We ran DFT-r2SCAN on Mg₂GaSi (space group Amm2, no. 38) and found that its plasma frequency is 4.85 eV, its root-mean-square Fermi velocity is 10.5 ×10⁵ m/s, its ρ0λ product is 22.5 ×10⁻¹⁶ Ω m², its minimum plasma frequency is 4.00 eV, its ħω_p (max) is 6.03 eV and its product of bulk resistivity and mean free path (ρ0λ) along the optimal axis is 15.8 ×10⁻¹⁶ Ω m².

When Ba₄Pd₃Pt (space group Pmm2, no. 25) is calculated with DFT-r2SCAN, the plasma frequency is 1.24 eV, the root-mean-square Fermi velocity is 4.08 ×10⁵ m/s, the ρ0λ product is 140 ×10⁻¹⁶ Ω m², the minimum plasma frequency is 1.03 eV, the ħω_p (max) is 1.55 eV and the product of bulk resistivity and mean free path (ρ0λ) along the optimal axis is 97.2 ×10⁻¹⁶ Ω m².